W(110)-(2×1) with 0.5 ML of O in threefold hollow sites, F atom (bonded to 3 W of the surface) of reacted MoF6 (split into F5Mo (on O and W) and F (on W)), coverage 0.88 per nm²
functional: RPBE ΔSCF on r2SCAN+rVV10 geometries
remark: its lab check passed, but had no case like this; other products may be lower
F 1s core-level binding energy relative to E_F (calibrated against one experimental peak): 684.72 eV

fluorinated (001) surface of monoclinic HfO2 with a bridging F coverage of 7.6 nm⁻², F atom (bonded to Hf of the surface) of reacted MoF6 (split into F5Mo (on Hf and O) and F (on Hf)), coverage 0.95 per nm²
functional: HSE06 ΔSCF on r2SCAN+rVV10 geometries
remark: its lab check passed, but had no case like this; one of several forms of this termination; the surface is metastable, as it has a lower form; other products may be lower
binding energy E_b of the fluorine 1s level with respect to the vacuum level of the surface without adsorbates (calibrated to one measured line): 689.88 eV

(2×1)-reconstructed Si(100) surface with one Si–NH2 and one Si–H per dimer, all Si–NH2 on the same side of the row, F atom (in C5H2F6O2; bonded to C; one of 6 alike) of reacted hexafluoroacetylacetone (enol) (inserted into a surface Si-Si bond), coverage 0.85 per nm²
functional: r2SCAN ΔSCF on r2SCAN+rVV10 geometries
remark: its lab check passed, but had no case like this; other products may be lower
binding energy E_b of the fluorine 1s level with respect to the vacuum level of the surface without adsorbates (calibrated to one measured line): 692.20 eV

bare (-111) surface of monoclinic ZrO2, F atom (bonded to Si, and to Zr of the surface; F-Si 1.80 Å, F-surface Zr 2.22 Å) of intact adsorbed SiF4, coverage 0.75 per nm²
functional: r2SCAN ΔSCF on r2SCAN+rVV10 geometries
remark: its lab check passed, but had no case like this; at best metastable, as a reacted form is lower
binding energy E_b of the fluorine 1s level with respect to the vacuum level of the surface without adsorbates (calibrated to one measured line): 690.55 eV

Ge(100)-(2×1) with two H atoms per dimer, one at each end, F atom (in ClFH; bonded to Cl) of reacted ClF3 (split into ClF (on H) and 2 × F (on Ge)), coverage 0.78 per nm²
functional: r2SCAN ΔSCF on r2SCAN+rVV10 geometries
remark: other products may be lower; less sure, as electrons probably drifted into a level that the hole pulls down
binding energy E_b of the fluorine 1s level with respect to the vacuum level of the surface without adsorbates (calibrated to one measured line): 686.83 eV

pristine (101) facet of anatase TiO2, F atom (bonded to Si, and to Ti of the surface; one of 2 alike) of intact adsorbed SiF4, coverage 0.86 per nm²
functional: HSE06 ΔSCF on r2SCAN+rVV10 geometries
remark: its lab check passed, but had no case like this; at best metastable, as a reacted form is lower
binding energy E_b of the fluorine 1s level with respect to the vacuum level of the surface without adsorbates (calibrated to one measured line): 691.37 eV

alpha-quartz SiO2(0001) bearing 9.7 geminal silanol groups per square nanometer, F atom (bonded to Ti; accepting an H bond from O; one of 4 alike) of intact adsorbed TiF4, coverage 0.70 per nm²
functional: r2SCAN ΔSCF on r2SCAN+rVV10 geometries
remark: its lab check passed, but had no case like this
binding energy E_b of the fluorine 1s level with respect to the vacuum level of the surface without adsorbates (calibrated to one measured line): 690.27 eV

Ta(110) (clean surface), F atom (bonded to 3 Ta of the surface; one of 5 alike) of reacted SF6 (split into FS (on Ta) and 5 × F (on Ta)), coverage 0.81 per nm²
functional: r2SCAN ΔSCF on r2SCAN+rVV10 geometries
remark: its lab check passed, but had no case like this; other products may be lower
F 1s core-level binding energy relative to E_F (calibrated against one experimental peak): 685.49 eV